{"formula": "AgZnIn2", "sg": "Amm2", "xc": "HSEsol", "remark": "doubtful: the k-mesh, or the interpolation on it, may be too coarse", "density of states within about 0.2 eV of the Fermi level [states/eV per atom]": 0.298, "mean Fermi velocity [10⁵ m/s]": 12.36}
{"formula": "W2CSe2", "sg": "R-3m", "xc": "SCAN+rVV10", "density of states within about 0.2 eV of the Fermi level [states/eV per atom]": 0.321}
{"formula": "Ba2ZrNbO6", "sg": "Fm-3m", "xc": "r2SCAN+SOC", "density of states within about 0.2 eV of the Fermi level [states/eV per atom]": 0.221}
{"formula": "HfNb2Mo3", "sg": "Cmmm", "xc": "r²SCAN", "density of states within about 0.2 eV of the Fermi level [states/eV per atom]": 0.870, "Drude plasma energy (mean over directions) [eV]": 7.112, "resistivity times mean free path, ρλ (mean over directions) [10⁻¹⁶ Ω m²]": 6.614}
{"formula": "Ca3Mg", "sg": "P-6m2", "xc": "BEEF-vdW", "density of states within about 0.2 eV of the Fermi level [states/eV per atom]": 1.276}
{"formula": "CrB-type NbB", "sg": "Cmcm", "xc": "r2SCAN+D3(BJ)", "density of states within about 0.2 eV of the Fermi level [states/eV per atom]": 0.223, "mean Fermi velocity [10⁵ m/s]": 6.285}
{"formula": "Ta2Se", "sg": "P4/nmm", "case": "+3% biaxial strain in the (001) plane, other dimensions held", "xc": "SCAN+rVV10", "density of states within about 0.2 eV of the Fermi level [states/eV per atom]": 0.518, "energy relative to the unstrained cell [meV/atom]": 36.25, "mean in-plane stress, positive in tension [GPa]": 10.06}
{"formula": "Mo2Al", "sg": "Fmmm", "xc": "BLYP", "density of states within about 0.2 eV of the Fermi level [states/eV per atom]": 0.659, "mean Fermi velocity [10⁵ m/s]": 5.408, "Drude plasma energy (mean over directions) [eV]": 6.072, "resistivity times mean free path, ρλ (mean over directions) [10⁻¹⁶ Ω m²]": 8.040}